Task: estimate the r²SCAN on HSE06 geometries result for the complex formed by fluorine in an interstitial position and germanium replacing silicon in low quartz (SiO2) (charge 0, spin 1/2, about C1 symmetry, nucleus: O with 2 Si at 1.61 Å, 2.75 Å from the atom with the most spin) (remark: HSE06, which gave the structure, may spread the hole too far).
Answer: CQ(¹⁷O) -5.30 MHz and Voronoi atomic spin population ρ 0.018 electrons

Q: What does r²SCAN on HSE06 geometries give for interstitial B in monoclinic HfO2 (P21/c) (charge +2, spin 1/2, about C1 symmetry, nucleus: O with 1 B at 1.48 Å and 3 Hf at 2.20 to 2.26 Å, 1.48 Å from the atom with the most spin) (remark: this charge is never the stable one)?
A: The CQ(¹⁷O) is -3.10 MHz and the Voronoi atomic spin population ρ is 0.037 electrons.

Q: What does r²SCAN on HSE06 geometries give for the complex formed by hydrogen in an interstitial position and carbon replacing aluminum in α-Al2O3 (R-3c, no. 167) (charge -1, spin 1/2, about C1 symmetry, nucleus: O with 1 C at 1.42 Å and 3 Al at 1.93 to 2.02 Å, 1.42 Å from the atom with the most spin) (remark: this charge is never the stable one)?
A: The CQ(¹⁷O) is -7.75 MHz and the Voronoi atomic spin population ρ is 0.059 electrons.